First-principles data

LiCo(SO4)F (lithium cobalt fluorosulfate) (P-1, no. 2) / r²SCAN+U / elastic constant C24 9.7 GPa / elastic constant C25 1.7 GPa / elastic constant C26 -11.9 GPa / elastic constant C34 -1.9 GPa / elastic constant C35 -6.1 GPa / elastic constant C36 -2.1 GPa
Sc2MgPt4Al (P4/mmm, no. 123) / DFT (r2SCAN) / bulk modulus 158 GPa
TiNb5 (Cmmm) / DFT (r2SCAN) / ρ × λ (worst axis) 7.19 ×10⁻¹⁶ Ω m²
double perovskite NaLaMgTeO6 / DFT (r2SCAN) / me* (DOS) 0.54 m0 / effective DOS Nc (T = 300 K) 9.9e+18 cm⁻³ / energy distance from the lowest conduction band to the next 1.27 eV / mh 2.5 m0 / effective hole mass for density of states calculations 6.0 m0 / valence-band effective DOS at 300 K 3.6e+20 cm⁻³
Mn2AuSe4 (Fd-3m, no. 227) / DFT (r2SCAN) / density of states at the Fermi level with spin-orbit coupling 0.46 per eV per atom
PbIn2Br2Cl2 (C2/m, no. 12) / r²SCAN+rVV10 shifted to the HSE06 gap / calculated onset energy in excess of the band gap Eg 0.18 eV / direct absorption onset at α = 10 μm⁻¹ 3.36 eV / absorption coefficient at 589 nm from direct transitions 0.00 per μm / η_max of an ideal 0.5 μm thick solar cell (direct transitions only) 12.2 %
PdGa6Al (C2/m, no. 12) / DFT (r2SCAN) / colour parameter L* 88 / color coordinate a* 0.00 / CIE b* -1 / CIELAB chroma C* 1
Li2Ti2CoIrSi2 (P-4m2, no. 115) / DFT (r2SCAN) / volume 12.4 Å3/atom